Calculated properties

According to PBEsol, WPbNa6O8 in P2, #3 has a formation energy of -1.74 eV per atom.

According to PBEsol, Hf2CN in R-3m, #166 ((0001) in-plane biaxial strain of -1%) has a volume of 11.6 Å³ per atom.

According to r2SCAN, Al2GaAsSb2 in Imm2, #44 has a theoretical band gap of 0.82 eV.

At the PBE level, RuOsB4 in Pmm2, #25 ((001) in-plane biaxial strain of -1%) shows a density of states within about 0.2 eV of the Fermi level of 0.211 states/eV per atom.

According to revTPSS, PbHfCaSrO6 in F-43m, #216 (remark: doubtful: it includes the strain energy of another functional's geometry) has a formation energy of -2.45 eV per atom.

At the PBEsol level, Ti2Rh in I4/mcm shows a formation energy of -0.43 eV per atom.

According to PBE, MoK3I6 in Fm-3m, #225 (cell parameters taken from K3MoBr6) has a theoretical band gap of 1.03 eV.

According to PET-OMat-S (machine-learned potential), Sn3In2Ag2Au3 in C2/m, #12 (remark: without LO-TO splitting) has a highest zone-center phonon of 159 cm⁻¹.